Calculations on CrBiSe2 (P21/m) with r²SCAN+rVV10 yield a nearest neighbours (Cr–Se) of 2.51 Å and a nearest neighbours (Bi–Se) of 2.90 Å. Calculations on ZnNa2K2As2 (R-3m) with r²SCAN+rVV10 yield an energy of formation of -0.53 eV per atom. With r2SCAN meta-GGA, we obtain for SnPt6Ca2B (R-3m) (remark: metallic, and in good metals electrons carry most of the heat) a bulk over shear modulus of 2.60, a longitudinal sound speed of 4.06 km/s, a transverse sound speed of 2.05 km/s, a mean sound speed of 2.29 km/s, a Debye temperature of 258 K and a minimum lattice thermal conductivity of 0.65 W/(m K). With r²SCAN+rVV10 shifted to the HSE06 gap, we obtain for C18H14N2O4S (P-1) an onset of direct absorption at 1 per μm of 3.98 eV, a calculated onset above band gap of 0.04 eV, an onset of direct absorption at 10 per μm of 4.05 eV, a direct absorption at 589 nm of 0.00 per μm and an efficiency of an ideal solar cell 0.5 μm thick by direct absorption of 0.0 %. Calculations on Rh3NiLa2As4 (P-4m2) with r2SCAN meta-GGA yield an absorption of a small sphere in water (400 to 700 nm) of 18 μm²/μm³ and an absorption of a small sphere in water (700 to 1350 nm) of 7.8 μm²/μm³. With r2SCAN meta-GGA, we obtain for TiZr2HfN (P4/mmm) a reflectance (450 nm) of 51 %, a reflectance (550 nm) of 54 %, a reflectance (633 nm) of 54 % and a reflectance (650 nm) of 55 %. Calculations on Sr4SbS2 (Cmcm) with r²SCAN+rVV10 shifted to the HSE06 gap yield a calculated onset above band gap of 0.24 eV, an onset of direct absorption at 10 per μm of 1.34 eV, a direct absorption at 589 nm of 9.2 per μm and an efficiency of an ideal solar cell 0.5 μm thick by direct absorption of 19.0 %. With r2SCAN meta-GGA, we obtain for Au5Mg (C2/m) a plasma frequency of 7.48 eV, a rms Fermi velocity of 11.6 ×10⁵ m/s, a resistivity times mean free path of 10.5 ×10⁻¹⁶ Ω m², a lowest plasma frequency of 7.27 eV, a highest plasma frequency of 7.79 eV and a resistivity times mean free path along best axis of 9.84 ×10⁻¹⁶ Ω m². Calculations on WAc3O7 (Cmcm) with r²SCAN+U yield an electrons per atom (filled shells, Ac 6d) of 1.0, a band centre from the valence band top (filled shells, Ac 6d) of -3.91 eV, an electrons per atom (filled shells, Ac 5f) of 0.4, a band centre from the valence band top (filled shells, Ac 5f) of -3.22 eV, an electrons per atom (filled shells, W 5d) of 3.2 and a band centre from the valence band top (filled shells, W 5d) of -4.73 eV. Calculations on Ba5P (P4/mmm) with r2SCAN meta-GGA yield a largest spin moment within a sphere of 0.08 μB. With r²SCAN+rVV10, we obtain for SnP15 (P-1) an elastic constant (C45) of -1.2 GPa, an elastic constant (C46) of -3.6 GPa and an elastic constant (C56) of -2.6 GPa. Calculations on PtPd3Fe2 (Cmmm) with r2SCAN meta-GGA yield a magnetisation of 1.08 T and a spin polarisation at Fermi level of -53 %. Calculations on FeN2H6PO4 (Pnma) with r²SCAN+U yield a nearest neighbours (N–H) of 1.02 Å, a nearest neighbours (P–O) of 1.54 Å and a nearest neighbours (Fe–O) of 1.98 Å. Calculations on In3Ti2Mg (P4/mmm) with r2SCAN meta-GGA yield an interband ε2 (0.5 eV) of 50, an interband ε2 (0.75 eV) of 55, an interband ε2 (1 eV) of 34, an interband ε2 (1.25 eV) of 29, an interband ε2 (1.5 eV) of 23 and an interband ε2 (2 eV) of 27. Calculations on EuK4Ge2Se6 (C2) with r²SCAN+rVV10 yield a nearest neighbours (Ge–Se) of 2.38 Å, a nearest neighbours (Eu–Se) of 3.10 Å and a nearest neighbours (K–Se) of 3.17 Å. Calculations on Ta2CoAl3 (R-3m) with r2SCAN meta-GGA yield a nearest neighbours (Co–Al) of 2.46 Å and a nearest neighbours (Ta–Al) of 2.90 Å. Calculations on La2Rh3IrSn4 (P-4m2) with r2SCAN meta-GGA yield an energy of formation of -0.78 eV per atom. With r2SCAN meta-GGA, we obtain for In2Ca8SiN4 (Ibam) an energy of formation of -1.01 eV per atom. With r2SCAN meta-GGA, we obtain for Li6H4O (Cmcm) a calculated band gap of 4.29 eV. With r2SCAN meta-GGA, we obtain for Al7Ag5Ba (Imm2) a plasma frequency of 4.60 eV, a rms Fermi velocity of 8.04 ×10⁵ m/s, a resistivity times mean free path of 19.5 ×10⁻¹⁶ Ω m², a lowest plasma frequency of 4.30 eV, a highest plasma frequency of 5.10 eV and a resistivity times mean free path along best axis of 15.9 ×10⁻¹⁶ Ω m². Calculations on Mn4MgS8 (R-3m) with r2SCAN meta-GGA yield an energy of formation of -0.94 eV per atom. Calculations on SnAg2Te3 (Cc) with r²SCAN+rVV10 yield an energy of formation of -0.12 eV per atom. Calculations on Cu2Fe3V(PO4)6 (P1) with r²SCAN+U yield a bulk modulus of 126 GPa. With r²SCAN shifted to the HSE06 gap, we obtain for CaPdGeO5 (C2/c) a calculated onset above band gap of 0.29 eV, an onset of direct absorption at 10 per μm of 2.61 eV, a direct absorption at 589 nm of 5.2 per μm and an efficiency of an ideal solar cell 0.5 μm thick by direct absorption of 19.7 %.